Computed values

an Mo atom inserted into amorphous TeO2 (net charge +3, mean of the cells) was studied in r2SCAN (remark: a learned potential made the glass), where its Bader charge of Mo (at the start of migration) equals 2.44 e, its net spin moment (at the start of migration) equals 1 μB, its distance from Mo to its nearest atom (at the start of migration) equals 1.72 Å and its strain energy of the glass (at the start of migration) equals 9.39 eV.

A pair made of a carbon monovacancy and a boron atom occupying a carbon lattice site in 3C-SiC (F-43m) (3C polytype, charge 0, spin 1/2, about Cs symmetry, nucleus: C with 4 Si at 1.86 to 1.89 Å, 3.72 Å from the atom with the most spin, mean of 2 alike) was studied in HSE06, where its isotropic ¹³C hyperfine coupling a equals 15.4 MHz, its axial ¹³C hyperfine coupling b (A∥ = a + 2b) equals 2.79 MHz, its net spin on the atom (in its Voronoi cell) equals 0.028 electrons, its net s spin on the atom (in its PAW sphere) equals 0.003 electrons and its net p spin on the atom (in its PAW sphere) equals 0.013 electrons.

polar orthorhombic (Pca21) Hf0.25Zr0.75O2 with Ga on 12.5% of the cation sites and compensating vacancies on 3.12% of the O sites (stress-free, one quasi-random Zr21Hf7Ga4O62 cell, uniform polarization reversal with oxygen crossing the cation planes, through Pbcm) was studied in PBEsol (remark: not checked against measurements; the polar phase is strongly distorted; includes an atom's hop to another site), where its switching barrier equals 137.0 meV per formula unit, its energy of the reversed state relative to the start, with the dopants left in place equals 17.0 meV per formula unit and its spontaneous polarization (half the charge switched along c) equals 76.2 μC/cm².

the gas-phase dissociative electron attachment e⁻ + Pt(CO)3(PMe3) → Pt(CO)3⁻ + PMe3 was studied in B2GP-PLYP-D3(BJ)//ωB97X-D3(BJ) (remark: not checked against measurements), where its thermochemical threshold energy at 0 K equals 0.12 eV.

the GeH2(SiH3)-SiH3 + H2O2 reaction in water (Ge–Si bond oxidation, cluster model of SiGe) (no further explicit waters, etchant at 1 mol/L, one-step oxidation) was studied in LC-ωPBE-D3(BJ)/SMD//B3LYP-D4 (remark: this method missed its lab check; ωB97M-V's barriers for Ge and SiGe are far above those from measured etch rates), where its Gibbs energy barrier at 25 °C (largest rise from the reactants or any minimum reached first) equals 172.5 kJ/mol and its log10 of the Eyring rate per bond in s⁻¹ (25 °C, 1 mol/L of etchant) equals -17.4.

A tin-vacancy complex in cubic diamond (C) (spin magnetic moments of 1 and 0 μB in charge states -1 and -2, respectively) was studied in HSE06 (remark: such values missed their lab check), where its emission width at 0 K (electron capture at charge -1) equals 0.15 eV and its emission width at 0 K (hole capture at charge -2) equals 0.15 eV.

Within binary-encounter-Bethe (BEB) theory on G0W0 levels//ωB97X-D3(BJ), gaseous InFBr (name: bromofluoroindium) (remark: not checked against measurements) is found to have an electron energy at the peak of the ionization cross section of 78 eV.

Within r2SCAN+rVV10, the reaction HBr(g) → Br(surface) + 1/2 H2(g) on Br adsorbed on clean Cu(111), coverage 18.2 nm⁻² (in-plane supercell area: 0.66 nm2) (remark: this method missed its lab check; a lower structure may exist; a rebuilt layer, which a real surface needn't reach) is found to have a mean reaction energy (from zero up to this coverage) of -0.68 eV.